Computed values

compound; space group; system; theory; remark; m_e* [m_0]
GaAlSTeSe; P1; -; GGA-PBEsol; doubtful; 0.39
CdLiRbTe2; I-4m2; -; MS-PBEl; -; 0.20
Al2SiS; I-42d; -; r2SCAN+D4; -; 0.34
rhombohedral CrCl3; R-3; atomically thin sheet, 2-layer slab; vdW-DF-cx; doubtful; 5.31
CdZnBa2O2S2; Cm; -; BLYP; -; 0.26
MoWSnS6; Cm; atomically thin sheet, 2-layer slab; r2SCAN+D3(BJ); -; 1.91
InSe3; P1; -; mTASK; -; 0.38
AlGa2P2Sb; Imm2; -; MVS; -; 0.35